Calculated properties

With HSE06 hybrid DFT, we obtain for a Si dangling bond (backed by two Si and one Ge) with N in place of the Si near the interface of HfO2/SiO2 on Si0.5Ge0.5(001) strained to Si (interface 1 (upper (001) face of Si0.5Ge0.5 under SiO2), 0.6 Å into Si0.5Ge0.5) (remark: one site in one model; shallow levels aren't counted) a preferred charge state in the p-type limit (Fermi level at the Si0.5Ge0.5 VBM) of 0.00 e and a stable charge state at the CBM of Si0.5Ge0.5 of -1 e.